formula	case	theory	remark	result
clean ZrN(100)	ordered monolayer of the carboxylic acid C5H10O2 (R-COOH → RCOO* + ½ H2, R = butyl), molecular coverage 4.77 nm⁻², 1 per periodic cell	BEEF-vdW on rev-vdW-DF2 geometries	this kind of calculation missed its lab check; such changes were mostly too negative	coating-induced work function change 0.24 eV
clean TiN(100)	ordered monolayer of the thiol C7H8S (R-SH → RS* + ½ H2, R = benzyl), molecular coverage 4.48 nm⁻², 2 per periodic cell	r²SCAN+rVV10 on rev-vdW-DF2 geometries	this kind of calculation missed its lab check; such changes were mostly too negative	coating-induced work function change 1.40 eV
bare rutile SnO2(110)	ordered monolayer of the carboxylic acid C7H5F9O2 (R-COOH → RCOO* + H*, R = 1H,1H,2H,2H-perfluorohexyl, H* on a surface anion), 3.11 molecules per nm², 2 per cell	BEEF-vdW on rev-vdW-DF2 geometries	this kind of calculation missed its lab check; sensitive to the slab's thickness; such changes were mostly too negative	Φ_coated − Φ_uncoated (step in E_vac at zero band bending) -0.08 eV
pristine Ti(0001)	ordered monolayer of the thiol C4H10S (R-SH → RS* + ½ H2, R = butyl), molecular coverage 3.85 nm⁻², 2 per periodic cell	optB88-vdW on rev-vdW-DF2 geometries	this kind of calculation missed its lab check; r2SCAN+rVV10's magnetism here may be an artefact; such changes were mostly too negative; noisy by about 0.05 eV; without spin, though the layer may be magnetic	coating-induced work function change -1.63 eV
bare AlN(10-10)	ordered monolayer of the thiol C11H25NS (R-SH → RS* + H*, R = 11-aminoundecyl, H* on a surface anion), 2.59 molecules per nm², 2 per cell	r²SCAN+rVV10 on rev-vdW-DF2 geometries	this kind of calculation missed its lab check; such changes were mostly too negative	Φ_coated − Φ_uncoated (step in E_vac at zero band bending) -1.42 eV
bare CoSi2(111), ending in a Si-Co-Si trilayer	ordered monolayer of the phosphonic acid C12H27O3P (R-PO(OH)2 → RPO3H* + ½ H2, R = dodecyl), molecular coverage 3.28 nm⁻², 2 per periodic cell	rev-vdW-DF2	this kind of calculation missed its lab check; such changes were mostly too negative	coating-induced work function change -1.14 eV
bare Co(0001)	ordered monolayer of the carboxylic acid C12H22O2 (R-COOH → RCOO* + ½ H2, R = undec-10-enyl), 3.81 molecules per nm², 1 per cell	r²SCAN+rVV10 on rev-vdW-DF2 geometries	this kind of calculation missed its lab check; such changes were mostly too negative	coating-induced work function change -1.18 eV
pristine m-HfO2(-111)	ordered monolayer of the carboxylic acid C12H25NO2 (R-COOH → RCOO* + H*, R = 11-aminoundecyl, H* on a surface anion), molecular coverage 4.58 nm⁻², 2 per periodic cell	rev-vdW-DF2	this kind of calculation missed its lab check; such changes were mostly too negative	Φ_coated − Φ_uncoated (step in E_vac at zero band bending) -2.22 eV
clean rutile GeO2(110)	ordered monolayer of the carboxylic acid C5H10O2 (R-COOH → RCOO* + H*, R = butyl, H* on a surface anion), molecular coverage 2.8 nm⁻², 1 per periodic cell	BEEF-vdW on rev-vdW-DF2 geometries	this kind of calculation missed its lab check; sensitive to the slab's thickness; such changes were mostly too negative	Φ_coated − Φ_uncoated (step in E_vac at zero band bending) -2.42 eV
pristine Ir(111)	ordered monolayer of the carboxylic acid C9H18O2 (R-COOH → RCOO* + ½ H2, R = octyl), molecular coverage 3.93 nm⁻², 1 per periodic cell	rev-vdW-DF2	this kind of calculation missed its lab check; such changes were mostly too negative	coating-induced work function change -2.10 eV
uncoated wurtzite-phase ZnO (10-10)	ordered monolayer of the thiol C6HF5S (R-SH → RS* + H*, R = pentafluorophenyl, H* on a surface anion), molecular coverage 2.39 nm⁻², 2 per periodic cell	BEEF-vdW on rev-vdW-DF2 geometries	this kind of calculation missed its lab check; such changes were mostly too negative	Φ_coated − Φ_uncoated (step in E_vac at zero band bending) 0.35 eV
pristine Rh(111)	ordered monolayer of the thiol C7H8S (R-SH → RS* + ½ H2, R = benzyl), molecular coverage 4.6 nm⁻², 2 per periodic cell	optB88-vdW on rev-vdW-DF2 geometries	this kind of calculation missed its lab check; such changes were mostly too negative; noisy by about 0.05 eV	coating-induced work function change -1.59 eV